According to GGA-PBEsol, tetragonal YZn2Ga2 (No. 129) has an electronic DOS in a window of about ±0.2 eV centered on the Fermi energy of 0.228 states/eV per atom, a polycrystalline shear modulus in the Voigt-Reuss-Hill approximation of 42.24 GPa, an E_VRH of 109.2 GPa, an elastic tensor component C11 of 133.7 GPa, an elastic tensor component C12 of 44.96 GPa and an elastic tensor component C13 of 75.95 GPa.

At the HISS+SOC level, trigonal PtPdTe3S (No. 156) (remark: doubtful: the average over energy may be far from the value at the Fermi level itself, and can even change the other way) shows an electronic DOS in a window of about ±0.2 eV centered on the Fermi energy of 0.363 states/eV per atom.

At the HISS level, a (100)-oriented surface of orthorhombic HfNiSi3 (No. 65) (7.7 Å film) shows an electronic DOS in a window of about ±0.2 eV centered on the Fermi energy of 0.237 states/eV per atom.

At the GGA-PBEsol level, WNiAl (Cmmm) shows an electronic DOS in a window of about ±0.2 eV centered on the Fermi energy of 0.630 states/eV per atom, a polycrystalline shear modulus in the Voigt-Reuss-Hill approximation of 72.62 GPa, an E_VRH of 196.0 GPa, a Poisson's ratio (Voigt–Reuss–Hill average) of 0.350, a polycrystalline longitudinal elastic wave velocity vl of 5.311 km s⁻¹ and a polycrystalline transverse sound velocity of 2.553 km s⁻¹.

According to r²SCAN, trigonal Co3PtNi2 (No. 156) has an electronic DOS in a window of about ±0.2 eV centered on the Fermi energy of 0.904 states/eV per atom, a spin polarisation near the Fermi level of -68.86 % and a maximum spin magnetic moment on a single atom of 2.035 μ_B.

According to HSEsol, the (110) surface of IrPtNi3Al5 (P4mm) (8.2 Å film) has an electronic DOS in a window of about ±0.2 eV centered on the Fermi energy of 0.330 states/eV per atom.

According to r²SCAN, the (10-11) surface of IrRh4 (R-3m) (9.3 Å film) has an electronic DOS in a window of about ±0.2 eV centered on the Fermi energy of 1.331 states/eV per atom.

According to HSE, a (101)-oriented surface of tetragonal TiCuSn4 (No. 124) (6.3 Å film) has an electronic DOS in a window of about ±0.2 eV centered on the Fermi energy of 0.401 states/eV per atom.

At the r²SCAN level, a (11-20)-oriented surface of rhombohedral BaPtZnIn (No. 160) (4.5 Å film) shows an electronic DOS in a window of about ±0.2 eV centered on the Fermi energy of 0.729 states/eV per atom.

At the r²SCAN level, a (11-20)-oriented surface of rhombohedral Pt3Ni4 (No. 160) (5.3 Å film) shows an electronic DOS in a window of about ±0.2 eV centered on the Fermi energy of 0.688 states/eV per atom, a spin polarisation near the Fermi level of -41.22 % and a maximum spin magnetic moment on a single atom of 1.259 μ_B.

According to HSE, the (100) surface of MoRu2Ni (Imm2) (4.1 Å film) (remark: doubtful) has an electronic DOS in a window of about ±0.2 eV centered on the Fermi energy of 0.704 states/eV per atom.

At the HISS level, a (010)-oriented surface of orthorhombic FeCoSi (No. 62) (7.4 Å film) shows an electronic DOS in a window of about ±0.2 eV centered on the Fermi energy of 0.146 states/eV per atom, a spin polarisation near the Fermi level of 40.16 % and a maximum spin magnetic moment on a single atom of 3.252 μ_B.

At the r²SCAN level, ZrAgAl (I4mm) shows an electronic DOS in a window of about ±0.2 eV centered on the Fermi energy of 0.432 states/eV per atom and a mean Fermi speed of 4.903 10⁵ m/s.

At the GGA-PBEsol level, a (0001) film of CrCo3 (about 8 Å thick, with Ir for the outermost Co) shows an electronic DOS in a window of about ±0.2 eV centered on the Fermi energy of 1.169 states/eV per atom and a spin polarisation near the Fermi level of 0.10 %.

At the GGA-PBEsol level, a (010)-oriented surface of monoclinic Pd2AsTe (No. 14) (9.7 Å film) shows an electronic DOS in a window of about ±0.2 eV centered on the Fermi energy of 0.568 states/eV per atom.

At the GGA-PBEsol level, a (111)-oriented surface of cubic Pd2Ni6N (No. 225) (16.9 Å film) shows an electronic DOS in a window of about ±0.2 eV centered on the Fermi energy of 1.368 states/eV per atom.

According to GGA-PBEsol, a (110)-oriented surface of tetragonal Hf5Zn3 (No. 123) (11.3 Å film) has an electronic DOS in a window of about ±0.2 eV centered on the Fermi energy of 0.934 states/eV per atom.

At the r²SCAN level, a (110)-oriented surface of tetragonal Pt4Pd5Zn4 (No. 87) (20.5 Å film) shows an electronic DOS in a window of about ±0.2 eV centered on the Fermi energy of 0.553 states/eV per atom.

At the vdW-DF level, a (110)-oriented surface of cubic MoMnIrSi (No. 216) (4.2 Å film) (remark: doubtful) shows an electronic DOS in a window of about ±0.2 eV centered on the Fermi energy of 0.721 states/eV per atom, a spin polarisation near the Fermi level of -4.35 % and a maximum spin magnetic moment on a single atom of 3.554 μ_B.

At the rev-vdW-DF2 level, hexagonal ordered PdIn0.5Ga0.5 (No. 194) shows an electronic DOS in a window of about ±0.2 eV centered on the Fermi energy of 0.273 states/eV per atom.

According to GGA-PBEsol, a (100)-oriented surface of tetragonal PtNi3Al4 (No. 139) (6.2 Å film) (remark: doubtful) has an electronic DOS in a window of about ±0.2 eV centered on the Fermi energy of 0.443 states/eV per atom.

At the LDA level, a (001)-oriented surface of tetragonal Mn2Ge (No. 139) (12.3 Å film) (remark: doubtful) shows an electronic DOS in a window of about ±0.2 eV centered on the Fermi energy of 1.004 states/eV per atom and a spin polarisation near the Fermi level of -41.38 %.

At the r²SCAN level, the (010) surface of Fe4Co (Fmmm) (5.9 Å film) shows an electronic DOS in a window of about ±0.2 eV centered on the Fermi energy of 0.734 states/eV per atom, a spin polarisation near the Fermi level of -65.06 % and a maximum spin magnetic moment on a single atom of 3.009 μ_B.

At the mBEEF level, a (110)-oriented surface of cubic MgZrPdCu (No. 216) (13.6 Å film) shows an electronic DOS in a window of about ±0.2 eV centered on the Fermi energy of 0.720 states/eV per atom.